optB88-vdW//rev-vdW-DF2 gives Rh(111) precovered with 5.7 NH/nm² and bearing adsorbed Rh(C2H4)2(acac) (1.57 nm² cell, acac: acetylacetonate) (remark: the same calculation in rev-vdW-DF2 missed its lab check on clean surfaces; it may split as it lands; it binds differently on the clean surface) a change in adsorption energy from the clean surface (positive if weaker) of 1.06 eV. RPBE//rev-vdW-DF2 gives SiH3Cl adsorbed on the Si-terminated TaSi2(10-12) surface pre-covered by 7.9 Br nm⁻² (supercell area of 1.53 nm²) (remark: the same calculation in rev-vdW-DF2 missed its lab check on clean surfaces; the surface itself rearranges; an adsorbed state may be short-lived; it may split as it lands; the layer has a lower arrangement that the search missed; may include a further rebuilding of the surface; it binds differently on the clean surface) a change in adsorption energy from the clean surface (positive if weaker) of 0.30 eV. RPBE//rev-vdW-DF2 gives MoBr4 adsorbed on Si-terminated Mo3Si(110) precovered with 5.9 I per nm² (1.35 nm² cell) (remark: the same calculation in rev-vdW-DF2 missed its lab check on clean surfaces; an adsorbed state may be short-lived; it may split as it lands; it binds differently on the clean surface) a change in adsorption energy from the clean surface (positive if weaker) of 1.95 eV. r2SCAN+rVV10//rev-vdW-DF2 gives (CH3)3CNH2 adsorbed on Ir(111) precovered with 1.9 (MeCp) per nm² (1.61 nm² cell) (remark: the same calculation in rev-vdW-DF2 missed its lab check on clean surfaces; the clean surface's cell may differ in width) a change in adsorption energy from the clean surface (positive if weaker) of 0.31 eV.